Computed values

HSE predicts that rhombohedral ordered MgSe0.75S0.25 [R3m] has a calculated band gap of 3.69 eV.
HSE gives monoclinic La1 O5 Tc1 [Cc] a calculated band gap of 2.51 eV.
r²SCAN predicts that tetragonal La8 Ni1 Rh5 [I-4] has a calculated band gap of 0.00 eV.
HSE predicts that cubic Au1 Ga1 Zr1 [F-43m] has a calculated band gap of 0.91 eV.